Computed values

antipolar orthorhombic (Pbca) HfO$_2$ doped with 6.25 cat.% In, charge-compensated by oxygen vacancies on 1.56% of the O sites, epitaxially strained to the (001) plane of the polar phase at +2% biaxial strain, in its own lowest-energy orientation, single Hf$_{30}$In$_2$O$_{63}$ SQS / DFT-PBEsol (remark: not checked against measurements) / total energy difference with respect to the Pca2_1 ferroelectric film: -19.1 meV per formula unit
antipolar orthorhombic (Pbca) ZrO2 with N on 3.12% of the anion sites and compensating vacancies on 1.56% of the O sites, clamped to the polar phase's (111) plane at -2% biaxial strain, in its own lowest orientation, Zr32O61N2 cell / DFT (LDA) (remark: not checked against measurements) / total energy difference with respect to the Pca2_1 ferroelectric film: -11.5 meV per formula unit
polar orthorhombic (Pca21) HfO2 with Er on 6.25% of the cation sites and compensating vacancies on 1.56% of the O sites, clamped to the polar phase's (001) plane at -2% biaxial strain, in its own lowest orientation, one quasi-random Hf30Er2O63 cell / DFT (r2SCAN) (remark: not checked against measurements) / total energy difference with respect to the Pca2_1 ferroelectric film: -23.8 meV per formula unit
scandium-doped HfO$_2$, monoclinic P21/c polymorph, 6.25% cation-site substitution, 1.56% of O sites vacant as compensation, epitaxially strained to the (111) plane of the polar phase at -3% biaxial strain, in its own lowest-energy orientation, single Hf$_{30}$Sc$_2$O$_{63}$ SQS / r²SCAN+rVV10 (remark: not checked against measurements; the monoclinic phase is strongly distorted) / total energy difference with respect to the Pca2_1 ferroelectric film: -12.3 meV per formula unit
barium-doped Hf$_{0.5}$Zr$_{0.5}$O$_2$ in the polar Pca2_1 phase, Ba on 6.25% of cation sites with compensating V_O on 3.12% of O sites, epitaxially strained to the (111) plane of the polar phase at 0% biaxial strain, in its own lowest-energy orientation, single Hf$_{15}$Zr$_{15}$Ba$_2$O$_{62}$ SQS / DFT (LDA) (remark: not checked against measurements) / total energy difference with respect to the Pca2_1 ferroelectric film: 0.0 meV per formula unit
Sn-doped polar orthorhombic Hf$_{0.5}$Zr$_{0.5}$O$_2$ (Pca2₁) with Sn on 6.25% of cation sites, epitaxially strained to the (111) plane of the polar phase at -2% biaxial strain, in its own lowest-energy orientation, single Hf$_{15}$Zr$_{15}$Sn$_2$O$_{64}$ SQS / r²SCAN+rVV10 (remark: not checked against measurements) / total energy difference with respect to the Pca2_1 ferroelectric film: -0.4 meV per formula unit
monoclinic (P21/c) ZrO2 with uncompensated vacancies on 3.12% of the O sites, clamped to the polar phase's (001) plane at +2% biaxial strain, in its own lowest orientation, Zr32O62 cell / HSE06 on r²SCAN+rVV10 geometries (remark: not checked against measurements) / total energy difference with respect to the Pca2_1 ferroelectric film: -92.7 meV per formula unit